| compound | space group | case | method | result |
|---|---|---|---|---|
| orthorhombic MnPt3O6 | #65 | absolute temperature 300 K | r²SCAN+U | third-order anharmonic force in classically sampled thermal configurations as a percent of the harmonic force 12; 4ph percentage of the scattering rate of heat-carrying modes 7; off-diagonal contribution to lattice thermal conductivity in percent 1 |
| ZnGaAlTe2Se2 | P1 | - | r²SCAN+rVV10 and r²SCAN | largest thickness-shear coupling k² 0.3 %; largest effective transverse piezoelectric coefficient of a clamped film 0.08 C/m²; maximum energy harvesting figure of merit 0.07 GPa |